Computed values

Within r2SCAN meta-GGA, monoclinic Ac4AgO7 [#12] is found to have a plasma frequency of 1.86 eV, a root-mean-square Fermi velocity of 6.65 ×10⁵ m/s, a bulk resistivity × electron mean free path of 93.7 ×10⁻¹⁶ Ω m², a smallest principal plasma frequency of 0.04 eV, a highest plasma frequency ω_p in any direction of 3.21 eV and an electrical resistivity times electron mean free path (ρ·λ) for transport along the best axis of 31.5 ×10⁻¹⁶ Ω m².
Within r2SCAN+rVV10, orthorhombic Tl2GaBr3 [#71] is found to have an electron effective mass along a of 0.31 m_0, an electron effective mass along b of 0.34 m_0 and an electron effective mass along c of 0.34 m_0.